Simulation summary

Q: What does TASK give for Ti_In defect near the interface between amorphous HfO2 and the amorphous In3GaZn2O8 beneath it (0.9 Å into the amorphous In3GaZn2O8 from interface 2, at a site bonded to 6 O) (remark: one site in one model; one charge is only metastable; the glass itself may hold the carrier)?
A: The thermodynamic transition level ε(+1/0) relative to the valence band maximum of amorphous In3GaZn2O8 is 2.60 eV.

Task: estimate the r2SCAN meta-GGA result for N_O defect near the interface between amorphous Al2O3 and the amorphous In3GaZn2O8 beneath it (0.1 Å into the amorphous In3GaZn2O8 from interface 1, at a site bonded to 1 Al + 1 Ga + 1 In) (remark: one site in one model; a metastable level in HSE06; the glass itself may hold the carrier; not converged with the cell's size; the same calculation in HSE06 missed its lab check).
Answer: thermodynamic transition level ε(+1/0) relative to the valence band maximum of amorphous In3GaZn2O8 0.56 eV